When ordered Mg₀.₂₅Cd₀.₅Hg₀.₂₅S (space group I4̄2m, no. 121) ((001) in-plane biaxial strain of -0.5%) is calculated with GGA-PBEsol (remark: doubtful), the mean electronic relative permittivity is 6.308 and the long-wavelength refractive index (mean over directions) is 2.511.
We ran MACE-MPA-0+D3(BJ) (machine-learned potential) on In₃Ga₄P₆As (space group R3m, no. 160) ((0001) in-plane biaxial strain of +1.5%) and found that its lowest optical phonon at the zone centre (negative if imaginary) is 32.47 cm⁻¹.
We ran r²SCAN on K2LiYI6 (space group R3) and found that its hole mass (harmonic mean over directions) is 0.826 m_e.
When Pd₇Ga (space group Fm3̄m, no. 225) is calculated with rev-vdW-DF2, the density of states within about 0.2 eV of the Fermi level is 1.353 states/eV per atom.
We ran PET-OMat-S (machine-learned potential) on ordered SrScIn₀.₇₅Ga₀.₂₅ (space group I4mm, no. 107) (remark: without LO-TO splitting) and found that its highest zone-center phonon is 212 cm-1.
We ran PBEsol+D3(BJ) on MgZn₅S₄Se₂ (space group P3m1, no. 156) ((0001) in-plane biaxial strain of +1%) and found that its volume is 20.4 Å³/atom.
When CuRh2Zn (space group I-4m2) is calculated with DFT-LDA, the formation energy is -0.07 eV/atom.
We ran vdW-DF2 on Hf₂MoRu (space group P4/mmm, no. 123) and found that its lowest optical phonon at the zone centre (negative if imaginary) is 94.81 cm⁻¹.
When CaAg2Te2 (space group P-3m1) is calculated with SCAN+rVV10, the formation energy is -0.75 eV/atom.
We ran r2SCANh on In₂SnTeO₈ (space group Cmmm, no. 65) (at 6 GPa) and found that its calculated smallest direct gap is 2.666 eV.
We ran HSE03 on LaNiCuGa (space group R3m, no. 160) (uniaxially strained by +3% along [11̄00]) and found that its volume is 19.3 Å³/atom.
When Zr₃SiSe (space group Cmcm, no. 63) ((001) in-plane biaxial strain of +0.8%) is calculated with r²SCAN, the volume is 21.0 Å³/atom.
When B20 manganese monosilicide ((001) in-plane biaxial strain of +0.75%) is calculated with PBEsol+DMFT, the calculated band gap is 0.00 eV. In experiments on unstrained MnSi (P213), the band gap is 0 eV (a metal, no gap).
We ran SCAN0 on InAl₂NAs₂ (space group P3m1, no. 156) and found that its calculated smallest direct gap is 0.979 eV.
We ran AM05 on ZrPd2Al (space group Immm) and found that its calculated band gap is 0.00 eV. Experimentally, ZrPd2Al (Heusler, Fm-3m) has a band gap of 0 eV (a metal, no gap).
When AgFeI₄ (space group I4̄, no. 82) is calculated with AM05 (remark: not the ground state), the formation energy is -0.37 eV/atom.